Simulation summary

- hydroxylated tetragonal SrTiO3(001), SrO-ended, with 3.3 OH that bridge two Sr and 3.3 lattice OH per nm², surface Sr atom (bonded to 8 O; 1.6 Å below the surface's top heavy atom; one of 8 alike): r2SCAN ΔSCF on r2SCAN+rVV10 geometries (remark: its lab check passed, but had no case like this; the real surface's full reconstruction is left out; the surface is metastable, as it has a lower form; its calibration, in a metal, may not carry over) Sr 3d5/2 CEBE (vs. vacuum, calibrated to one measured line) 136.70 eV